DFT results

Task: estimate the r²SCAN result for D019 Ni3In (temperature: 300 K) (remark: metallic, and in good metals electrons carry most of the heat; the lattice part leaves out scattering by electrons, so may be too high).
Answer: lattice thermal conductivity 5.1 W/(m K), isotopically pure lattice thermal conductivity 5.2 W/(m K), lattice thermal conductivity in 100 nm grains 3.9 W/(m K), lattice thermal diffusivity 1.7 mm²/s, isochoric heat capacity 3.07 MJ/(m³ K) and heat capacity weighted anharmonic linewidth percent of frequency 1.7

Q: What does r²SCAN give for LaTaO4 [P2/c]?
A: The rms displacement along one axis at 0 K (La) is 0.032 Å, the rms displacement along one axis at 0 K (Ta) is 0.027 Å and the rms displacement along one axis at 0 K (O) is 0.056 Å.

Task: estimate the r²SCAN+rVV10 result for beta-MoTe2 (temperature: 300 K).
Answer: frequency below which heat is carried (50%) 44 cm-1 and frequency below which heat is carried (90%) 88 cm-1

Task: estimate the r²SCAN+U+rVV10 result for CsTiCl3 [C2/m].
Answer: mean on site force constant (Cs) 23 N/m, mean on site force constant (Ti) 141 N/m and mean on site force constant (Cl) 65 N/m

Task: estimate the r²SCAN result for Tb2Ti2O5S2 [I4/mmm] (temperature: 300 K).
Answer: median speed (heat carriers along the best direction) 2.7 km/s and median lifetime (heat carriers along the best direction) 8.9 ps

Q: What does r²SCAN+rVV10 give for SbSeI [Pnma]?
A: The nearest neighbours (Sb–Se) is 2.62 Å and the nearest neighbours (Sb–I) is 3.14 Å.

Q: What does r²SCAN give for Zn2SnSiAs4 [I-4]?
A: The highest polar longitudinal frequency is 384 cm-1.

Task: estimate the r²SCAN result for Ca3SiO [Pnma].
Answer: rms displacement along one axis at 298 K (Ca) 0.110 Å, rms displacement along one axis at 298 K (Si) 0.095 Å and rms displacement along one axis at 298 K (O) 0.080 Å